Calculated properties

- gaseous PHBr2, name: dibromophosphine: binary-encounter-Bethe (BEB) theory on Hartree-Fock orbitals with an ωB97M-V threshold (remark: this method missed its lab check) σ_max (total electron-impact ionization) 11.6 Å²
- gaseous B(SiMe3)Cl2, name: dichloro(trimethylsilyl)borane: binary-encounter-Bethe (BEB) theory on Hartree-Fock orbitals with an ωB97M-V threshold (remark: this method missed its lab check) σ_max (total electron-impact ionization) 19.5 Å²
- gaseous YCp2(SiH3), name: bis(cyclopentadienyl)(silyl)yttrium: binary-encounter-Bethe (BEB) theory on Hartree-Fock orbitals with an ωB97M-V threshold (remark: not checked against measurements) σ_max (total electron-impact ionization) 30.3 Å², electron energy E_max at peak ionization cross section 68 eV
- gaseous Si2H6, name: disilane: binary-encounter-Bethe (BEB) theory on G0W0 levels//ωB97X-D3(BJ) (remark: this method missed its lab check) σ_max (total electron-impact ionization) 9.47 Å²
- gaseous PH2(CF3), name: (trifluoromethyl)phosphine: binary-encounter-Bethe (BEB) theory on Hartree-Fock orbitals with an ωB97M-V threshold (remark: this method missed its lab check) σ_max (total electron-impact ionization) 7.75 Å²
- gaseous CoCp(NMe3), name: (cyclopentadienyl)(trimethylamine)cobalt: binary-encounter-Bethe (BEB) theory on G0W0 levels//ωB97X-D3(BJ) (remark: not checked against measurements) σ_max (total electron-impact ionization) 30.0 Å², electron energy E_max at peak ionization cross section 78 eV
- gaseous Ge(OMe)4, name: tetramethoxygermane: binary-encounter-Bethe (BEB) theory on G0W0 levels//ωB97X-D3(BJ) (remark: this method missed its lab check) σ_max (total electron-impact ionization) 21.9 Å²
- gaseous AlMe2(OSiH3), name: dimethyl(siloxo)aluminium: binary-encounter-Bethe (BEB) theory on Hartree-Fock orbitals with an ωB97M-V threshold (remark: this method missed its lab check) σ_max (total electron-impact ionization) 13.9 Å²
- gaseous SiH3(NC4H8), name: (pyrrolidino)silane: binary-encounter-Bethe (BEB) theory on G0W0 levels//ωB97X-D3(BJ) (remark: this method missed its lab check) σ_max (total electron-impact ionization) 17.7 Å²
- gaseous GeH3(NH2), name: aminogermane: binary-encounter-Bethe (BEB) theory on Hartree-Fock orbitals with an ωB97M-V threshold (remark: this method missed its lab check) σ_max (total electron-impact ionization) 7.13 Å²
- gaseous VH(NHMe)3, name: hydridotris(methylamido)vanadium: binary-encounter-Bethe (BEB) theory on G0W0 levels//ωB97X-D3(BJ) (remark: not checked against measurements) σ_max (total electron-impact ionization) 22.5 Å², electron energy E_max at peak ionization cross section 75 eV
- gaseous MoCl3(NMe2), name: trichloro(dimethylamido)molybdenum: binary-encounter-Bethe (BEB) theory on G0W0 levels//ωB97X-D3(BJ) (remark: not checked against measurements) σ_max (total electron-impact ionization) 24.0 Å², electron energy E_max at peak ionization cross section 70 eV
- gaseous AlMe(OH2), name: aqua(methyl)aluminium: binary-encounter-Bethe (BEB) theory on G0W0 levels//ωB97X-D3(BJ) (remark: this method missed its lab check) σ_max (total electron-impact ionization) 10.4 Å²
- gaseous SrH, name: strontium monohydride: binary-encounter-Bethe (BEB) theory on Hartree-Fock orbitals with an ωB97M-V threshold (remark: this method missed its lab check) σ_max (total electron-impact ionization) 7.83 Å²
- gaseous GaMe(tBu), name: (tert-butyl)(methyl)gallium: binary-encounter-Bethe (BEB) theory on Hartree-Fock orbitals with an ωB97M-V threshold (remark: this method missed its lab check) σ_max (total electron-impact ionization) 17.2 Å²
- gaseous B(NH2)3, name: triaminoborane: binary-encounter-Bethe (BEB) theory on Hartree-Fock orbitals with an ωB97M-V threshold (remark: this method missed its lab check) σ_max (total electron-impact ionization) 9.76 Å²
- gaseous MoMe(CO)2, name: dicarbonyl(methyl)molybdenum: binary-encounter-Bethe (BEB) theory on G0W0 levels//ωB97X-D3(BJ) (remark: not checked against measurements) σ_max (total electron-impact ionization) 16.6 Å², electron energy E_max at peak ionization cross section 76 eV
- gaseous Ti(NEtMe), name: (ethylmethylamido)titanium: binary-encounter-Bethe (BEB) theory on G0W0 levels//ωB97X-D3(BJ) (remark: not checked against measurements; a ground state's spin is unsure) σ_max (total electron-impact ionization) 17.4 Å², electron energy E_max at peak ionization cross section 68 eV
- gaseous MgCp(SH), name: (cyclopentadienyl)(sulfanyl)magnesium: binary-encounter-Bethe (BEB) theory on G0W0 levels//ωB97X-D3(BJ) (remark: this method missed its lab check) σ_max (total electron-impact ionization) 18.9 Å²
- gaseous SiMe3(O2CH), name: (formato)trimethylsilane: binary-encounter-Bethe (BEB) theory on Hartree-Fock orbitals with an ωB97M-V threshold (remark: this method missed its lab check) σ_max (total electron-impact ionization) 15.7 Å²
- gaseous MoF5, name: molybdenum pentafluoride: binary-encounter-Bethe (BEB) theory on G0W0 levels//ωB97X-D3(BJ) (remark: not checked against measurements) σ_max (total electron-impact ionization) 9.94 Å², electron energy E_max at peak ionization cross section 116 eV
- gaseous SiMe2(NHMe), name: dimethyl(methylamido)silicon: binary-encounter-Bethe (BEB) theory on G0W0 levels//ωB97X-D3(BJ) (remark: this method missed its lab check) σ_max (total electron-impact ionization) 16.1 Å²
- gaseous SiHF2I, name: difluoroiodosilane: binary-encounter-Bethe (BEB) theory on Hartree-Fock orbitals with an ωB97M-V threshold (remark: this method missed its lab check) σ_max (total electron-impact ionization) 9.22 Å²
- gaseous GeCl3(dmae), name: trichloro(2-dimethylaminoethoxy)germane: binary-encounter-Bethe (BEB) theory on Hartree-Fock orbitals with an ωB97M-V threshold (remark: this method missed its lab check) σ_max (total electron-impact ionization) 24.8 Å²
- gaseous As(CF3)2, name: bis(trifluoromethyl)arsenic: binary-encounter-Bethe (BEB) theory on G0W0 levels//ωB97X-D3(BJ) (remark: this method missed its lab check) σ_max (total electron-impact ionization) 13.1 Å²
- gaseous B(CH2tBu)Cl2, name: dichloro(neopentyl)borane: binary-encounter-Bethe (BEB) theory on Hartree-Fock orbitals with an ωB97M-V threshold (remark: this method missed its lab check) σ_max (total electron-impact ionization) 20.4 Å²
- gaseous SiH2(NSi2H6), name: (disilylamido)dihydridosilicon: binary-encounter-Bethe (BEB) theory on G0W0 levels//ωB97X-D3(BJ) (remark: this method missed its lab check) σ_max (total electron-impact ionization) 15.0 Å²
- gaseous Si(OMe)3(OEt), name: ethoxytrimethoxysilane: binary-encounter-Bethe (BEB) theory on G0W0 levels//ωB97X-D3(BJ) (remark: this method missed its lab check) σ_max (total electron-impact ionization) 24.4 Å²
- gaseous VCl3(NiPr2), name: trichloro(diisopropylamido)vanadium: binary-encounter-Bethe (BEB) theory on G0W0 levels//ωB97X-D3(BJ) (remark: not checked against measurements) σ_max (total electron-impact ionization) 33.1 Å², electron energy E_max at peak ionization cross section 74 eV
- gaseous Si(CF3)Cl2, name: dichloro(trifluoromethyl)silicon: binary-encounter-Bethe (BEB) theory on Hartree-Fock orbitals with an ωB97M-V threshold (remark: this method missed its lab check) σ_max (total electron-impact ionization) 12.1 Å²
- gaseous MnCl2, name: manganese dichloride: binary-encounter-Bethe (BEB) theory on G0W0 levels//ωB97X-D3(BJ) (remark: not checked against measurements) σ_max (total electron-impact ionization) 10.2 Å², electron energy E_max at peak ionization cross section 74 eV
- gaseous GeH2(NH3), name: amminedihydridogermanium: binary-encounter-Bethe (BEB) theory on G0W0 levels//ωB97X-D3(BJ) (remark: this method missed its lab check) σ_max (total electron-impact ionization) 8.85 Å²